Simulation summary

HISS run on monoclinic HfO2 in P21/c, Hg on Hf's site, net spin 0 μB at charge +2 and 1 μB at charge +1 (remark: the host also self-traps holes; such values missed their lab check) finished: vertical photoluminescence energy for hole capture at charge +1 = 0.10 eV, vertical valence-band-to-defect transition energy, initial charge +2 = 2.69 eV
r2SCAN meta-GGA run on β-Si3N4 in P63/m, hexagonal, (P_{Si}–H_{i}) defect complex, total spin moment of 1 μB in the +1 charge state and 0 μB in the 0 charge state (remark: it has rearranged away from the named sites; one charge is never the lowest (negative U); such energies were too low in their lab check) finished: vertical optical emission energy, conduction band to defect, charge +1 before capture = 2.96 eV, vertical valence-band-to-defect transition energy, initial charge +1 = 2.02 eV